Calculated properties

formula & symmetry & case & method & remark & result \\
\hline
gaseous Ru(CO)4(py) & - & name: tetracarbonyl(pyridine)ruthenium & binary-encounter-Bethe (BEB) theory on G0W0 levels//ωB97X-D3(BJ) & not checked against measurements & σ_max (total electron-impact ionization) 31.7 Å²; electron energy at the ionization cross section maximum 82 eV \\
Ge(001)-(2×1), bare except at the reaction site & - & reaction Ga(CH3)2* → GaCH3* + CH3* (decomposition of an adsorbed fragment; the group's CH3 moves to a surface Ge atom that is three or more bonds from its site, and its Ga atom bonds to a surface Ge atom that is bonded to its site) at neighbouring atoms of two dimers in one row (Ge-Ga(CH3)2 and Ge-CH3), A = 2.56 nm² per surface cell & r2SCAN+rVV10 & not checked against measurements; the surface rearranged as it relaxed & E_rxn -0.38 eV; ΔE_r (product at best site found) -0.83 eV \\
adsorbate-free rutile-type TiO2(110) & - & ordered monolayer of C6H6O (R-OH → RO* + H*, R = phenyl, H* on a surface anion) & BEEF-vdW on rev-vdW-DF2 geometries & this kind of calculation missed its lab check; sensitive to the slab's thickness; at one density or more, not every molecule is bonded to the surface; at one density or more, protons moved, so the layer isn't quite the equation's product & grafting density σ with minimum energy per molecule (σ = 2.61, 3.49 or 5.23) 2.61 molecules/nm² \\
gas-phase dissociative electron attachment e⁻ + CoCp(py) → CoCp⁻ + pyridine & - & py: pyridine & ωB97M-V//ωB97X-D3(BJ) & not checked against measurements; a structure keeps a stray imaginary mode & minimum energy thermochemically required for the reaction at 0 K 0.72 eV \\
the gas-phase ligand exchange TaH3Br2 + SiH4 → TaH4Br + SiH3Br & - & - & PBE0-D3(BJ)//ωB97X-D3(BJ) & not checked against measurements; the saddle lies below the separated products & enthalpy of activation at 298 K (singlet pathway, from separated reactants) 52.0 kJ/mol \\
fluorinated (-111) surface of monoclinic HfO2, carrying 18.3 F per nm², after 4.6 exchanges per nm², each of an O for 2 F & - & one impact of a neutral 50 eV Ar atom, normal incidence, impact parameters 0.85 Å to F (2.1 Å deep) and 1.61 Å to Hf (2.9 Å deep), slab at 0 K, depth measured from the topmost host atom, positive inward & r2SCAN molecular dynamics & one trajectory, not a mean & ΔE_pot(t = 0.8 fs) -0.03 eV; ΔE_pot(t = 5 fs) -0.04 eV; ΔE_pot(t = 9.2 fs) -0.03 eV; ΔE_pot(t = 13.4 fs) 0.16 eV; ΔE_pot(t = 17.6 fs) 1.27 eV; ΔE_pot(t = 21.9 fs) 6.45 eV \\
amorphous InGaZnO4 with 6.9 OH per nm² & - & band of the Al-O stretch of OH bonded to Al and Zn (mixed with the Al-O stretch of OH bonded to Al and In; one mode per cell) at the reacting site after the step O-AlCl2* + H2O → O-AlCl(OH)* + HCl (earlier: AlCl3 monomer binds at O-H and loses Cl as HCl), 1.2 nm² cell & DFT (PBEsol) & one small patch, and a learned potential made the glass; the product may have lower forms & average length of the stretching bonds 1.798 Å \\
SiO2(101) (α-cristobalite, 4.9 OCH3 nm⁻²) & - & Ga atom (in C2H6Ga; bonded to 2 C, and to O of the surface) of reacted GaMe3 (split into C2H6Ga (on O) and C2H6 (with CH3 from the slab, with no bond to the surface)), adsorbed at an areal density of 0.61/nm² & r2SCAN on r2SCAN+rVV10 geometries & other products may be lower & ground-state Bader charge of Ga 1.49 e; q_Bader(Ga) with the core hole (hole charge included) 1.81 e; increase in the adsorbate's Bader electron population with the core hole (an overestimate of the charge transfer) 0.28 \\
SiC & P63mc & beryllium on the silicon sublattice at the Si core of a basal 90° Shockley partial, 4H polytype, Burgers vector 1/3⟨1-100⟩, line along ⟨11-20⟩, glide plane (0001), core structure: glide set, with the double-period reconstruction, one defect per 12.3 Å of line & HSE06 on r2SCAN geometries & not checked against measurements & most stable charge state at the dislocation core with the Fermi level at mid-gap 0.00 e; most stable charge state in the bulk with the Fermi level at mid-gap -2 e; core-site defect level (+2/+1) above bulk E_v 0.85 eV; core-site defect level (+1/0) above bulk E_v 0.85 eV; core-site defect level (0/-1) above bulk E_v 2.25 eV; core-site defect level (-1/-2) above bulk E_v 2.69 eV \\
amorphous GaZnO_x (Ga/Zn = 1/1) & - & O atom (bonded to 2 Ga and 1 Zn at 1.82 to 1.92 Å), quenched sample no. 3, free of defects & HSE06 on r2SCAN geometries & such values missed their lab check; a learned potential made the glass & ¹⁷O quadrupole coupling constant (C_Q) 5.74 MHz \\
solution-phase reaction H2O2 + Si(OH)3(SiH2F) → H2O + Si(OH)3(OSiH2F) (solvent: water) & - & un-ionized molecules at 1 M in pure water, without explicit solvation & ωB97M-V/SMD//B3LYP-D4 & checked against only a few measurements & Δ_rG(25 °C) -582.2 kJ/mol; electronic energy of reaction -600.5 kJ/mol \\
bare AlN(10-10) & - & O atom (in C12H10Co2O6; bonded to C; 2.8 Å above the adsorbate-free surface's top heavy atom) of reacted dicobalt hexacarbonyl tert-butylacetylene (rearranged), coverage 0.59 per nm² & r2SCAN+rVV10 & other products may be lower & internuclear distance of the oxygen-carbon bond 1.14 Å \\
oxidative addition reaction RuCl4 + H2O → RuH(OH)Cl4 in the gas phase & - & - & ωB97X-D3(BJ) & - & length of the reacting O–H bond in the second reactant 0.96 Å; O-H Mayer BO (reacting bond, reactant 2) 1.00; Hirshfeld charge on O in the second reactant -0.33 e \\
monoclinic ZrO2 & P21/c & pair made of a vacant oxygen site and aluminum replacing zirconium, charge +2, spin 1/2, on the O site with 3 Zr at a mean 2.09 Å, about C1 symmetry, nucleus: O with 1 Al at 1.86 Å and 1 Zr at 2.15 Å, with the most spin & DD-PBE0 on HSE06 geometries & - & ¹⁷O isotropic hyperfine coupling constant -47.6 MHz; anisotropic ¹⁷O hyperfine coupling constant b (A∥ = a + 2b) -122 MHz; ¹⁷O C_Q -12.3 MHz; spin density integrated over the atom's Voronoi cell 0.797 electrons \\
B_C–H complex near the interface between SiO2 and the polar faces of 4H-SiC & - & 6.4 Å deep in 4H-SiC, interface 1, Si-face (0001) 4H-SiC/SiO2 & hybrid DFT (HSE06) & one site in one model; the passivant doesn't stay bonded at the defect; this method missed its lab check & 0/-2 CTL referenced to the 4H-SiC VBM 2.79 eV \\
ordered In0.25Al0.75P & P-43m & lithium replacing indium, chemically ordered alloy & DFT (r2SCAN) & this charge state isn't settled & Bader charge of the Li atom in charge state 0 0.86 e \\
ScAl7N8 & Cm & Bi on Al's site, an ordered alloy, on the 2a site with 4 N neighbours at a mean 1.91 Å & DD-RSH-CAM & - & 0–0 transition energy for electron capture starting from charge state +1 3.08 eV; Franck–Condon shift for electron capture at charge +1 0.70 eV; average phonon energy ⟨ħω⟩ for electron trapping at a defect of charge +1 74 meV; lower-bound Huang-Rhys factor for capture of an electron by the defect with charge +1 9.5; classical barrier for nonradiative electron capture in the +1 charge state 2.00 eV; photoluminescence peak energy for radiative recombination of a conduction-band electron with the defect in charge state +1 2.37 eV \\
amorphous In-Ga-Zn oxide (In:Ga:Zn = 1:4:1) & - & Zn atom (bonded to 4 O; 3.57 Å from the defect) at an O vacancy with one H 2.0 Å away (charge -1; as H on metal; the missing O was bonded to 1 In and 2 Ga; the metals nearest to the vacant site are Ga at 1.5 Å, In at 1.6 Å, Ga at 2.3 Å, Ga at 3.3 Å and Zn at 3.6 Å) & HSE06 on r2SCAN geometries & such values missed their lab check; a learned potential made the glass; metals trap two of the electrons, and in HSE06 such forms are almost never as stable as charge +1 & ⁶⁷Zn quadrupole coupling constant (C_Q) 31.4 MHz \\
metal-ferroelectric-metal stack of (111)-oriented Pca2_1 Hf0.5Zr0.5O2 and Pt(111) electrodes at zero bias & - & 6 cation planes thick, ordered alloy, fcc Pt strained to fit the film, abrupt single-domain model, polarization counted from cubic fluorite, with 1/2 O added and 1/2 H added for each outermost cation at its top interface, polarized away from the top interface, planes counted from the interface that the polarization points away from & r2SCAN+rVV10 & not checked against measurements; an electrode reconstructed & layer-projected DOS at the Fermi energy, cation layer 1 0.013 per eV per cation; layer-projected DOS at the Fermi energy, cation layer 2 0.00074 per eV per cation; layer-projected DOS at the Fermi energy, cation layer 3 5.1e-05 per eV per cation; layer-projected DOS at the Fermi energy, cation layer 4 0.00014 per eV per cation; layer-projected DOS at the Fermi energy, cation layer 5 0.0027 per eV per cation; layer-projected DOS at the Fermi energy, cation layer 6 0.044 per eV per cation \\
amorphous In-Zn oxide (In:Zn = 2:1) & - & H atom (of a hydroxyl; nearest O at 0.973 and 2.04 Å; its O has Zn at 1.96 Å (which has 4 O), Zn at 1.97 Å (4 O), In at 2.46 Å (5 O)) at interstitial H (charge -1; as a hydroxyl; nearest metals Zn at 2.3 Å, Zn at 2.4 Å, Zn at 2.7 Å, In at 2.7 Å and In at 3.0 Å) & LAK on r2SCAN geometries & such values missed their lab check, which had only other elements; a learned potential made the glass; it may ionize in a larger cell; metals trap two of the electrons, and in HSE06 such forms are almost never as stable as charge +1 & ²H quadrupole coupling constant C_Q 0.268 MHz; quadrupole asymmetry parameter η 0.06 \\
otherwise H-terminated Si(001)-(2×1) & - & reaction SnH3* + H* → SnH2* + H2(g) (elimination from an adsorbed fragment; the group's H leaves with the other site's H) at the two atoms of one dimer (Si-SnH3 and Si-H), in-plane supercell area of 2.36 nm² & rev-vdW-DF2//r2SCAN+rVV10 & not checked against measurements; a state may be no true minimum; the path's product lies well above the lowest & reaction energy to the adsorbed products, before desorption 1.91 eV; energy required to desorb the gaseous product 0.05 eV \\
bare TiN(100) & - & surface N atom (bonded to 5 Ti, and to Si of the adsorbate; 0.1 Å above the adsorbate-free surface's top heavy atom) beside the adsorbed product of the step SiH3(NSi2H6) → SiH3* + NSi2H6*, coverage 0.86 per nm² & r2SCAN on r2SCAN+rVV10 geometries & the program warned about the relaxation's electronic state; the product may have lower forms & ground-state Bader charge of N -2.08 e; q_Bader(N) with the core hole (hole charge included) -1.66 e \\
cubic BN & - & nickel replacing boron, charge +1, spin 1, about Cs symmetry, nucleus: N with 3 B at 1.53 to 1.57 Å and 1 Ni at 1.77 Å, 1.77 Å from the atom with the most spin, mean of 2 alike & hybrid DFT (HSE06) & - & ¹⁴N Fermi contact hyperfine constant 8.03 MHz; ¹⁴N anisotropic hyperfine constant b (A∥ = a + 2b) 5.96 MHz; ¹⁴N NQCC 0.85 MHz; η 0.04; spin density integrated over the atom's Voronoi cell 0.204 electrons; s-orbital spin population in the atom's PAW sphere 0.008 electrons \\
β-Si3N4(10-10) with 4.5 × 10¹⁴ NH2/cm² and 4.5 × 10¹⁴ NH/cm² & - & etch step (*N)SiF3 + HF(g) + HF(g) → *NH + HF(g) + SiF4(g) (HF breaking the last Si-N back bond, with a second HF as the proton's relay; once the site has reacted with 2 HF; the site also has a dative bond to *NH2), simulation cell of 1.32 nm² & r2SCAN+rVV10 & - & dipole moment change Δμ_z per cell (z pointing out of the surface, after minus before the step, any volatile product removed) 0.28 e Å \\